Simulation summary

Formula & Space group & System & Method & Remark & Result \\
\hline
Bi₂AsSe(112̄0) surface & R3̄m, No. 166 & t_film = 10.2 Å & HISS & doubtful: it includes the strain energy of another functional's geometry & surface energy σ 0.19 J/m² \\
MgZn₂HgSe₂Te₂ & Pm, No. 6 & - & HSE06 & - & cell volume per atom 28.4 Å3/atom \\